First-principles data

HSE06 on r²SCAN+rVV10 geometries predicts that polar orthorhombic Hf₀.₅Zr₀.₅O₂ (space group 29) with a cation-site Sn fraction of 6.25% ((111) film at +2% biaxial strain, one quasi-random Hf15Zr15Sn2O64 cell, lowest unconstrained path found for polarization reversal in 32 formula units) (remark: not checked against measurements) has a ΔEsw (switching barrier) of 39.9 meV per formula unit.
transition-state theory with Eckart tunneling on ωB97M-V//ωB97X-D3(BJ) predicts that the gas-phase formation of Rh(NH₂)₃F₃ and HF from Rh(NH₂)₂F₄ and NH₃ by protonolysis (remark: this method missed its lab check on rates; needs a change of spin, so may be far slower) has a log₁₀(k∞/cm³ molecule⁻¹ s⁻¹) at 100 °C for the quartet pathway of -16.2, a log₁₀(k∞/cm³ molecule⁻¹ s⁻¹) at 200 °C for the quartet pathway of -15.4, a log₁₀(k∞/cm³ molecule⁻¹ s⁻¹) at 300 °C for the quartet pathway of -14.8 and a log₁₀(k∞/cm³ molecule⁻¹ s⁻¹) at 400 °C for the quartet pathway of -14.4.
r²SCAN on HSE06 geometries gives a defect pair of Al-site Ti and Al-site Zr in wurtzite aluminium nitride [P6₃mc, hexagonal] (charge -1, spin 1/2, about Cs symmetry, nucleus: Al with 4 N at 1.85 to 1.91 Å, 4.08 Å from the atom with the most spin, mean of 2 alike) (remark: the ground state is unsure) a ²⁷Al quadrupolar coupling constant of -2.51 MHz and a spin-up minus spin-down electron count in the atom's Voronoi cell of 0.023 electrons.
r²SCAN+rVV10 predicts that the reaction B-O + H2S → B-SH + H-O of one molecule with one B-O bond in borophosphosilicate glass with three B and two P to 14 Si (modelled as Si28B6P4O75) (at one 1.37 Å bond picked for a low transition state, with the attacked B bonded to 3 O, and the leaving O to 1 B and 1 Si at an angle of 118° to the bond, at the transition state) (remark: the glass is a bond-switching model; the attacked bond doesn't fully break; a higher saddle may lie on the way) has a partial-Hessian imaginary frequency (remaining host atoms fixed) of 875 cm-1, a B(attacked)–O(leaving) distance of 1.58 Å, a distance from the molecule-derived S to the attacked B site of 2.10 Å, a distance of the transferred hydrogen atom from the molecule's sulfur atom of 1.71 Å and a distance between the leaving-group oxygen and the transferring hydrogen of 1.17 Å.
r²SCAN+rVV10 predicts that Na-substituted SrTiO₃ perovskite (2 Na replacing Sr, 1 O vacancy, 8-f.u. cell) (lowest arrangement found, stress-free, space group P1, pseudocubic axes a ≤ b ≤ c) (remark: this method missed its lab check; the cell is polar, so this may be a frozen ferroelectric's response; its symmetry isn't settled; its force constants are noisier than usual; omits the quantum motion that keeps real SrTiO3 non-polar) has a polar soft-mode frequency ωSM along a of 27 cm-1, an ω_soft (E ∥ b) of 92 cm-1, a frequency of the soft mode polarized along c of 122 cm-1, a ratio of the soft-mode dielectric strength to the ionic permittivity along a of 0.16, a proportion of the ionic dielectric response along b arising from the soft phonon of 0.43 and a c-axis soft-mode contribution normalized to the c-axis ionic dielectric constant of 0.25.
HSE06 gives N on O's site next to Na on Mg's site in MgO [Fm-3m] (in its lowest form at each charge) (remark: the supercell may bias an open shell's anisotropy; not checked against measurements) a (+3/0) charge transition level above the VBM at -1.5% hydrostatic volume change of 0.699 eV, a (+3/0) charge transition level above the VBM at +1.5% hydrostatic volume change of 0.875 eV, an Ev-referenced +3/0 charge-state transition energy at -2% biaxial strain in the (001) plane, most favourable orientation of 0.629 eV, an Ev-referenced +3/0 charge-state transition energy at +2% biaxial strain in the (001) plane, most favourable orientation of 0.958 eV, a Fermi level above EV at which the stable charge state changes between +3 and 0, for the lowest-energy defect orientation at -1% strain under uniaxial stress along [110] of 0.729 eV and a Fermi level above EV at which the stable charge state changes between +3 and 0, for the lowest-energy defect orientation at +1% strain under uniaxial stress along [110] of 0.791 eV.
ωB97X-D3(BJ) gives gaseous Nb(tBu)F4⁻ (doublet, anion of: (tert-butyl)tetrafluoroniobium) a widest F–Nb–F angle of 177 °.
r²SCAN+rVV10 gives the reaction O-H* + GaCl3 → O-GaCl2* + HCl (first ligand exchange) on α-cristobalite SiO2(101) with 4.9 single silanols per nm² (1.63 nm² cell) a length of the newly formed Ga–O bond in the product of 1.79 Å.
rev-vdW-DF2//r²SCAN+rVV10 predicts that O-adsorbed Ir(111) (θ = 7.9 O/nm², initially adsorbate-free surface) (0.76 nm² cell) (remark: r2SCAN+rVV10 missed its lab check on level shifts) has a work function of 6.15 eV and a ΔWF vs. unmodified surface of 0.38 eV.
r2SCAN predicts that an O atom (bonded to 1 In and 3 Zn; 3.55 Å from the defect) at interstitial H (charge -1; as H on metal; nearest metals In at 1.8 Å, In at 1.9 Å, Zn at 2.9 Å, Zn at 3.0 Å and Zn at 3.2 Å) in indium zinc oxide (amorphous, 1 In per 1 Zn) (remark: not checked against measurements; a learned potential made the glass; usually not the lowest form at this charge; without the cell's charged background, about 0.2 eV higher per unit of positive charge; with the core hole its sign may differ) has an O 1s XPS binding energy shift (initial-state approximation) referenced to the mean of all O sites in the defect-free film of 0.32 eV and an O 1s binding energy shift without final-state effects, relative to the same atom in the absence of the defect of -0.01 eV.
r²SCAN+rVV10 on r²SCAN geometries gives the recoil ejection of HfF from the surface of fluorinated monoclinic HfO2(-111), with 18.3 F per nm² (kick along the outward normal to the group HfF as a whole, which has 4 Hf-O and 4 Hf-F bonds to the surface and whose Hf lies 2.02 Å below the highest atom, 1.31 nm² cell at 0 K) (remark: not checked against measurements) a ΔE for removal of neutral HfF to infinity (all atoms frozen) of 20.82 eV.
r²SCAN+rVV10 gives initially bare Rh(100), after adsorbing 3.5 S per nm² (1.15 nm² cell) (remark: from a provisional projection; its electronic state is in doubt) a mean ICOHP per S-Rh bond, added S with 4 Rh neighbors of -2.76 eV and an ICOBI bond index of the S–Rh bonds, averaged over added S with Rh coordination number 4 of 0.44.
HSE06 gives an As vacancy near the interface of Al2O3 on Ga-terminated GaAs(001) (1.7 Å into the GaAs from interface 1, the upper cation-terminated (001) face of GaAs against Al2O3, at a site bonded to 4 Ga) (remark: one site in one model; a metastable level; the defect moves or rebonds away from this site; includes a wider rearrangement of the stack; not converged with the cell's size; this method missed its lab check; includes rebonding) a vertical transition level relative to the valence band maximum of GaAs, q = 0 → -1 of 1.32 eV, an E(q = -1, geometry of q = 0) − E(q = -1, relaxed geometry) of 0.41 eV, a vertical transition level relative to the valence band maximum of GaAs, q = -1 → 0 of 0.29 eV, an E(q = 0, geometry of q = -1) − E(q = 0, relaxed geometry) of 0.62 eV and a mass-weighted structural difference between the equilibrium geometries in charge states 0 and -1 of 40.7 amu^½ Å.
HSE06 on r²SCAN+rVV10 geometries predicts that rock salt ZnS with Mg on 16.7% of the cation sites (stress-free, one quasi-random Zn40Mg8S48 cell) (remark: this method missed its lab check) has a theoretical Eg (counting any defect levels) of 1.43 eV.
transition-state theory on RPBE//r²SCAN+rVV10 predicts that the reaction Al(CH3)2* → AlCH3* + CH3* (decomposition of an adsorbed fragment; the group's CH3 moves to a surface Ga atom that is bonded to its site, and its Al atom bonds to a surface As atom that is two bonds from its site) at two bonded surface atoms (Ga-CH3 and As-Al(CH3)2) on otherwise adsorbate-free GaAs(110) surface (1.35 nm² cell) (remark: r2SCAN+rVV10 missed its lab check on barriers; the surface rearranged as it relaxed) has a log10(k/s⁻¹) from the start of the reaction path at 400 °C of 7.9, a log10(k/s⁻¹) from the start of the reaction path at 550 °C of 8.7 and a log10(k/s⁻¹) from the start of the reaction path at 700 °C of 9.2.
LAK on r²SCAN geometries gives an O atom (bonded to 2 Ga and 1 Zn; 3.91 Å from the defect) at an O vacancy (charge +2; the missing O was bonded to 3 Zn; nearest metals Zn at 2.1 Å, Zn at 2.7 Å, Zn at 2.7 Å, Ga at 3.2 Å and Zn at 3.3 Å) in gallium zinc oxide (amorphous, 1 Ga per 2 Zn) (remark: such values missed their lab check; a learned potential made the glass; includes a lasting rearrangement of the glass) a C_Q (e²qQ/h) of ¹⁷O of 4.91 MHz.